Simulation summary

α-cristobalite SiO2(101) with 4.9 single silanols per nm², reaction O-HfBr3* + H → O-HfBr2* + HBr (ligand's removal by a hydrogen atom; following O-H* + HfBr4 → O-HfBr3* + HBr; the grafted Hf is bonded to one O and one OH of the surface), 1.63 nm² cell | r2SCAN+rVV10 (remark: not checked against measurements; a lower path may exist) | E_a (relative to the adsorbed state) 0.61 eV | ΔE_TS with reactants at infinite separation as reference 0.50 eV | ΔE‡_rev (adsorbed products) 0.15 eV | effective energy barrier including the desorption step (largest climb from any state to any later state) 0.84 eV
Cl-covered Si(001)-2×1, reaction AsH3(g) + Cl* → AsH2* + HCl(g) (exchange with a surface group; the two bonds swap partners) at a surface Si atom, 2.36 nm² cell | rev-vdW-DF2//r2SCAN+rVV10 (remark: not checked against measurements) | forward barrier from the adsorbed state 1.07 eV | saddle-point energy relative to the reactant asymptote 0.94 eV | ΔE‡_rev (adsorbed products → TS) 0.48 eV
(001)-(2×1) surface of Si with a Ge surface layer one atom thick, clean away from the reaction site, reaction SiH3* → SiH2* + H* (decomposition of an adsorbed fragment; the group's H moves to a surface Ge atom that is three or more bonds from its site, and its Si atom bonds to a surface Ge atom that is two bonds from its site) at the two atoms of one dimer (Ge-SiH3 and Ge-H), surface cell area 2.36 nm² | rev-vdW-DF2//r2SCAN+rVV10 (remark: r2SCAN+rVV10 missed its lab check on barriers; a state with two lone dangling bonds may have a lower, spin-polarized form) | barrier height 1.37 eV | reverse activation energy 0.91 eV
amorphous Si3N4 with 4.3 NH2 and 4.3 NH per nm², reaction MoOF4 → MoOF3* + F* (opening one of the surface's Si-N bonds), 1.16 nm² cell | r2SCAN+rVV10 (remark: this method missed its lab check on barriers; an electron probably moves on adsorption; its edge-sharing tetrahedra may be unusually reactive; one patch of a glass that a learned potential made; the slab has a lower form) | activation energy E_a referenced to the adsorbed state 0.76 eV